Calculated properties

| crystal | symmetry | method | incompressibility [GPa] |
|---|---|---|---|
| PoTeSe₄ | P2/m, #10 | vdW-DF2 | 24 |
| MoHfS₃Te | P3m1, #156 | rVV10 | 42 |